First-principles data

Compound; Space group; System; Functional; Largest displacement of a host atom [angstrom]
monoclinic ZnCd4MgSe6; Cm, monoclinic; neutral Mg self-interstitial, 36-atom cell; r²SCAN; 3.186
3C-carborundum; F-43m, cubic; neutral Li at an interstitial site, 32-atom cell; r²SCAN; 0.081
cadmium(II) telluride; -; neutral Cd self-interstitial, 32-atom cell; GGA-PBE; 0.097
rhombohedral AlGa4InSb6; R3, rhombohedral; neutral Cu at an interstitial site, 24-atom cell; GGA-PBEsol; 0.124
wurtzite GaN; P63mc; neutral N interstitial, 36-atom cell; GGA-PBE; 0.659
trigonal Al2PSb; P3m1, trigonal; neutral Al self-interstitial, 36-atom cell; r²SCAN; 0.145
tetragonal Hf5CN4; I4/m, tetragonal; neutral H at an interstitial site, 30-atom cell; GGA-PBE; 0.137
hexagonal MgLa4OS6; P6_3mc, hexagonal; neutral Mg-on-La antisite (10-fold site), 24-atom cell; GGA-PBE; 0.311
orthorhombic LiMgN; Imm2, orthorhombic; neutral H at an interstitial site, under -2.4% of biaxial strain in the (110) plane, 24-atom cell; GGA-PBE; 0.051
trigonal niobium disilicide; P3_212, trigonal; neutral H at an interstitial site, 27-atom cell; r²SCAN; 0.134
R8 germanium; -; neutral Ge self-interstitial, 32-atom cell; GGA-PBEsol; 1.072
trigonal GaIn2N3; P3m1, trigonal; neutral H at an interstitial site, 36-atom cell; LDA; 0.521
rocksalt scandium(III) nitride; Fm-3m, cubic; neutral F at an interstitial site, 32-atom cell; GGA-PBE; 0.285
rhombohedral antimony(III) selenide; -; neutral Se self-interstitial, 35-atom cell; PBE+D3(BJ); 1.166
trigonal GaLiCs2F6; P-3m1, trigonal; neutral Li self-interstitial, 30-atom cell; GGA-PBEsol; 0.553
D022 vanadium trialuminide; I4/mmm, tetragonal; neutral N at an interstitial site, 36-atom cell; GGA-PBE; 0.086
cubic Si3Ge5; P-43m, cubic; neutral Ge self-interstitial, 32-atom cell; r²SCAN; 0.137
monoclinic Si7C; Cm, monoclinic; neutral vacant Si site (site 3 of 7), 32-atom cell; GGA-PBEsol; 0.719
monoclinic ReNa5O6; C2/m, monoclinic; neutral vacant O site (site 2 of 2), 36-atom cell; GGA-PBE; 0.353
Nb2CAs MAX phase; -; neutral H at an interstitial site, 32-atom cell; r²SCAN; 0.195
211 MAX phase AlNb2C; -; neutral Nb self-interstitial, 32-atom cell; GGA-PBEsol; 1.756
orthorhombic LiCH3S3; Pna2_1, orthorhombic; neutral vacant C site, 64-atom cell; PBE+D3(BJ); 1.840
InGa3O6; R3; neutral F interstitial, 40-atom cell; GGA-PBEsol; 0.232
graphite (carbon); P6_3/mmc, hexagonal; neutral H at an interstitial site, 36-atom cell; rev-vdW-DF2; 0.268
stishovite (silicon(IV) oxide); -; neutral F at an interstitial site, 24-atom cell; GGA-PBE; 0.730
Hf3ZrO8; Pmm2; neutral O vacancy (site 2 of 6), 24-atom cell; GGA-PBEsol; 0.148
CdInAlO4; Imma; neutral Al interstitial, 28-atom cell; GGA-PBEsol; 1.578
monoclinic zirconium disulphide; P2_1/c, monoclinic; neutral Cu at an interstitial site, 24-atom cell; GGA-PBEsol; 0.252
cubic Al4PN3; P-43m, cubic; neutral Al self-interstitial, 32-atom cell; GGA-PBEsol; 1.282
trigonal Ga6P5As; P3m1, trigonal; neutral As self-interstitial, 36-atom cell; GGA-PBE; 1.226
monoclinic magnesium metasilicate; C2/m, monoclinic; neutral vacant O site (next to 1 Si), 30-atom cell; GGA-PBE; 0.156
alpha-bismuth iron oxide; -; neutral F at an interstitial site, 30-atom cell; GGA-PBEsol; 0.537